In₂RuLa₅ (space group Pbam, no. 55) by DFT-r2SCAN → ρλ product along the least favorable axis 32.3 ×10⁻¹⁶ Ω m²
AuNb₃Ti₃ (space group P1̄, no. 2) by DFT-r2SCAN → ρλ product along the least favorable axis 22.5 ×10⁻¹⁶ Ω m², degree of transport spin polarisation 0.0 %
Er6Ni2Ga (space group Immm) by DFT-r2SCAN → ρλ product along the least favorable axis 37.9 ×10⁻¹⁶ Ω m²
Pt6InSb (space group P4/mmm) by DFT-r2SCAN → ρλ product along the least favorable axis 29.5 ×10⁻¹⁶ Ω m²
GaHf₂Ge (space group P2₁/m, no. 11) by DFT-r2SCAN → ρλ product along the least favorable axis 32.6 ×10⁻¹⁶ Ω m²
In₅Co₂Sr (space group Immm, no. 71) by DFT-r2SCAN → ρλ product along the least favorable axis 69.5 ×10⁻¹⁶ Ω m²
Sc3Ru2RhAl3 (space group P-62m) by DFT-r2SCAN → ρλ product along the least favorable axis 19.1 ×10⁻¹⁶ Ω m²
CuVTi (space group P4/nmm, no. 129) by DFT-r2SCAN → ρλ product along the least favorable axis 38.0 ×10⁻¹⁶ Ω m²
Fe₆MnCr (space group R3̄m, no. 166) by DFT-r2SCAN → ρλ product along the least favorable axis 13.5 ×10⁻¹⁶ Ω m², degree of transport spin polarisation 39 %
CaCuAs2 (space group Pnma) by DFT-r2SCAN → ρλ product along the least favorable axis 43.3 ×10⁻¹⁶ Ω m²
PtPdY₂ (space group Pmc2₁, no. 26) by DFT-r2SCAN → ρλ product along the least favorable axis 23.8 ×10⁻¹⁶ Ω m²
V4C2AsS (space group P-6m2) by DFT-r2SCAN → ρλ product along the least favorable axis 15.3 ×10⁻¹⁶ Ω m²